CaEu2Ag3Pb3 (P-6m2)
functional: DFT (r2SCAN)
average net Bader charge per Ca atom: 1.38 e
average net Bader charge per Eu atom: 1.32 e
average net Bader charge per Ag atom: -0.56 e
average net Bader charge per Pb atom: -0.77 e

YNiP2 (P4/nmm)
functional: DFT (r2SCAN)
reflectivity at 450 nm: 45 %
reflectivity at 550 nm: 52 %
reflectivity at 633 nm: 48 %
reflectivity at 650 nm: 49 %

Mg4Pd2CuAu (R-3m)
functional: DFT (r2SCAN)
N(E_F) with SOC: 0.34 per eV per atom

telluronevskite (Bi3TeSe2) (P-3m1)
functional: r²SCAN+rVV10
absorption cross section per unit volume of a small sphere in water from 400 to 700 nm: 5.9 μm²/μm³
absorption cross section per unit volume of a small sphere in water from 700 to 1350 nm: 1.9 μm²/μm³

KPdF6 (R-3m)
functional: DFT (r2SCAN)
dip position in the reflection spectrum: 570 nm
reflectance at the local minimum of the reflection spectrum: 3 %

Sr2Ca4Sb3F2 (I4/mmm)
functional: r²SCAN+rVV10
electronic density of states at the Fermi level N(E_F): 0.45 per eV per atom

CuAg5 (C2/m)
functional: DFT (r2SCAN)
absorption cross section per unit volume of a small sphere in water from 400 to 700 nm: 44 μm²/μm³
absorption cross section per unit volume of a small sphere in water from 700 to 1350 nm: 0.42 μm²/μm³

Y2RhB6 (Pbam)
functional: DFT (r2SCAN)
interband imaginary permittivity ε″ at 0.5 eV: 39
interband imaginary permittivity ε″ at 0.75 eV: 26
interband imaginary permittivity ε″ at 1 eV: 16
interband imaginary permittivity ε″ at 1.25 eV: 12
interband imaginary permittivity ε″ at 1.5 eV: 14
interband imaginary permittivity ε″ at 2 eV: 15